DFT results

Q: What does HSE06 on r2SCAN geometries give for an In atom (bonded to 5 O at 2.00 to 2.47 Å) in amorphous ternary oxide containing indium and zinc in a mole ratio of 5 to 1 (defect-free, quenched sample 5) (remark: such values missed their lab check, which had only other elements; a learned potential made the glass)?
A: The ¹¹⁵In quadrupolar coupling constant C_Q is 271 MHz.

Task: estimate the r²SCAN result for an In atom (bonded to 7 O at 2.11 to 2.46 Å) in amorphous ternary oxide containing indium and gallium in a mole ratio of 2 to 1 (defect-free, quenched sample 5) (remark: such values missed their lab check, which had only other elements; a learned potential made the glass).
Answer: ¹¹⁵In quadrupolar coupling constant C_Q 122 MHz and EFG asymmetry parameter η 0.84